Computed values

Formula & Space group & Method & Result \\
\hline
Co8Pt3 & C2/m & r2SCAN+SOC & magnetic anisotropy energy density 1.96 MJ/m³; magnetic anisotropy energy (MAE) 0.21 meV per magnetic atom; anisotropy field 3.5 T; magnetic hardness parameter √(K/(μ₀M_s²)) 1.10; upper bound on (BH)_max 403 kJ/m³ \\
CoRh4Al5 & P4/mmm & r2SCAN+SOC & magnetic anisotropy energy density -0.012 MJ/m³; magnetic anisotropy energy (MAE) -0.0098 meV per magnetic atom \\
vacancy-ordered double perovskite Cs2TcCl6 & Fm-3m & r2SCAN+SOC & magnetic anisotropy energy density 0.0055 MJ/m³; magnetic anisotropy energy (MAE) 0.0091 meV per magnetic atom \\
Rb₂MnBrCl₅ & I4mm, No. 107 & r2SCAN+SOC & magnetic anisotropy energy density -0.066 MJ/m³; magnetic anisotropy energy (MAE) -0.099 meV per magnetic atom \\
manganese nickel arsenide (Mn₂Ni₉As) & P4/mmm, No. 123 & r2SCAN+SOC & magnetic anisotropy energy density 0.33 MJ/m³; magnetic anisotropy energy (MAE) 0.027 meV per magnetic atom; anisotropy field 0.76 T; magnetic hardness parameter √(K/(μ₀M_s²)) 0.59; upper bound on (BH)_max 232 kJ/m³ \\
HfFe3B2 & P6/mmm & r2SCAN+SOC & magnetic anisotropy energy density 1.53 MJ/m³; magnetic anisotropy energy (MAE) 0.20 meV per magnetic atom; anisotropy field 4.8 T; magnetic hardness parameter √(K/(μ₀M_s²)) 1.74; upper bound on (BH)_max 126 kJ/m³ \\
intermetallic Fe₂Co₅ & C2/m, No. 12 & r2SCAN+SOC & magnetic anisotropy energy density 0.11 MJ/m³; magnetic anisotropy energy (MAE) 0.0078 meV per magnetic atom; anisotropy field 0.12 T; magnetic hardness parameter √(K/(μ₀M_s²)) 0.17; upper bound on (BH)_max 210 kJ/m³ \\
intermetallic HfFeGa & Amm2, No. 38 & r2SCAN+SOC & magnetic anisotropy energy density 1.45 MJ/m³; magnetic anisotropy energy (MAE) 0.42 meV per magnetic atom \\
WCrP2 & Imm2 & r2SCAN+SOC & magnetic anisotropy energy density 1.40 MJ/m³; magnetic anisotropy energy (MAE) 0.48 meV per magnetic atom \\
sodium chromium bromide (Na₅CrBr₈) & Cmmm, No. 65 & r2SCAN+SOC & magnetic anisotropy energy density 0.015 MJ/m³; magnetic anisotropy energy (MAE) 0.037 meV per magnetic atom \\
strontium manganese platinum arsenide (Sr₂MnPt₃As₄) & P-4m2, No. 115 & r2SCAN+SOC & magnetic anisotropy energy density 0.0061 MJ/m³; magnetic anisotropy energy (MAE) 0.0077 meV per magnetic atom \\
BiCrTeO₆ & P-31c, No. 163 & r2SCAN+SOC & magnetic anisotropy energy density -0.031 MJ/m³; magnetic anisotropy energy (MAE) -0.023 meV per magnetic atom \\
pyrite-type MnSe₂ & - & r2SCAN+SOC & magnetic anisotropy energy density 0.080 MJ/m³; magnetic anisotropy energy (MAE) 0.033 meV per magnetic atom \\
intermetallic Ti₆FeNi & I4/mmm, No. 139 & r2SCAN+SOC & magnetic anisotropy energy density -0.016 MJ/m³; magnetic anisotropy energy (MAE) -0.012 meV per magnetic atom \\
intermetallic FeRh₅Ga₄ & P4/mmm, No. 123 & r2SCAN+SOC & magnetic anisotropy energy density -0.32 MJ/m³; magnetic anisotropy energy (MAE) -0.27 meV per magnetic atom \\
intermetallic Ni₂Pd₈Cu & C2/m, No. 12 & r2SCAN+SOC & magnetic anisotropy energy density 0.38 MJ/m³; magnetic anisotropy energy (MAE) 0.18 meV per magnetic atom; anisotropy field 2.8 T; magnetic hardness parameter √(K/(μ₀M_s²)) 2.02; upper bound on (BH)_max 23 kJ/m³ \\
intermetallic TiCo₅Ga₄ & P4/mmm, No. 123 & r2SCAN+SOC & magnetic anisotropy energy density 0.0098 MJ/m³; magnetic anisotropy energy (MAE) 0.0015 meV per magnetic atom \\
lithium barium vanadium fluoride (LiBaVF₆) & C2, No. 5 & r2SCAN+SOC & magnetic anisotropy energy density 0.016 MJ/m³; magnetic anisotropy energy (MAE) 0.013 meV per magnetic atom \\
calcium iron silicide (CaFe₃Si₂) & P6₃/mmc, No. 194 & r2SCAN+SOC & magnetic anisotropy energy density 0.34 MJ/m³; magnetic anisotropy energy (MAE) 0.067 meV per magnetic atom; anisotropy field 1.2 T; magnetic hardness parameter √(K/(μ₀M_s²)) 0.90; upper bound on (BH)_max 107 kJ/m³ \\
CoNi6Zn & P4/mmm & r2SCAN+SOC & magnetic anisotropy energy density 0.49 MJ/m³; magnetic anisotropy energy (MAE) 0.038 meV per magnetic atom; anisotropy field 1.6 T; magnetic hardness parameter √(K/(μ₀M_s²)) 1.02; upper bound on (BH)_max 118 kJ/m³ \\
intermetallic Nb₃Co₈Al & P3m1, No. 156 & r2SCAN+SOC & magnetic anisotropy energy density -0.048 MJ/m³; magnetic anisotropy energy (MAE) -0.0057 meV per magnetic atom \\
intermetallic YMnPt₆ & P4/mmm, No. 123 & r2SCAN+SOC & magnetic anisotropy energy density 0.79 MJ/m³; magnetic anisotropy energy (MAE) 0.64 meV per magnetic atom; anisotropy field 4.6 T; magnetic hardness parameter √(K/(μ₀M_s²)) 2.33; upper bound on (BH)_max 37 kJ/m³ \\
scandium cobalt phosphide (ScCo₄P₂) & P4₂/mnm, No. 136 & r2SCAN+SOC & magnetic anisotropy energy density -0.41 MJ/m³; magnetic anisotropy energy (MAE) -0.054 meV per magnetic atom \\
intermetallic CrNi₆Ag & P4/mmm, No. 123 & r2SCAN+SOC & magnetic anisotropy energy density 0.11 MJ/m³; magnetic anisotropy energy (MAE) 0.030 meV per magnetic atom; anisotropy field 0.88 T; magnetic hardness parameter √(K/(μ₀M_s²)) 1.21; upper bound on (BH)_max 18 kJ/m³ \\